Computed values

| Crystal | Space group | Functional | Reflectance (450 nm) [%] | Reflectance (550 nm) [%] | Reflectance (633 nm) [%] | Reflectance (650 nm) [%] |
|---|---|---|---|---|---|---|
| Sn2SeS | R-3m | r2SCAN+rVV10 | 64 | 60 | 58 | 57 |
| Ga2Mg6La | P4/mmm | r2SCAN meta-GGA | 73 | 70 | 70 | 69 |
| Ho2Sb5 | P21/m | r2SCAN+rVV10 | 54 | 54 | 55 | 54 |
| Ca4Au3In | Pmm2 | r2SCAN meta-GGA | 41 | 55 | 67 | 69 |
| CuPtSr3 | P21/m | r2SCAN meta-GGA | 38 | 44 | 47 | 47 |
| GaRhMg | P-62m | r2SCAN meta-GGA | 56 | 65 | 67 | 67 |
| Gd3In | Pm-3m | r2SCAN meta-GGA | 48 | 53 | 59 | 60 |
| Ga3PdZr2 | P63/mmc | r2SCAN meta-GGA | 47 | 50 | 49 | 49 |
| NiPdAl2 | P4/mmm | r2SCAN meta-GGA | 40 | 29 | 42 | 48 |
| Pt6Ca2SiB | R-3m | r2SCAN meta-GGA | 53 | 55 | 55 | 55 |
| AlGa4Mg | C2/m | r2SCAN meta-GGA | 86 | 86 | 81 | 81 |
| In3Cu | Pnma | r2SCAN meta-GGA | 87 | 87 | 87 | 87 |
| PdNi8P2 | P-1 | r2SCAN meta-GGA | 50 | 57 | 59 | 60 |
| Ba3Pd3Al | Cmcm | r2SCAN meta-GGA | 40 | 46 | 49 | 50 |
| Pd5MgYAs2 | P4/mmm | r2SCAN meta-GGA | 50 | 58 | 62 | 63 |
| Ga2Zn2Au2Y | R-3m | r2SCAN meta-GGA | 48 | 50 | 54 | 56 |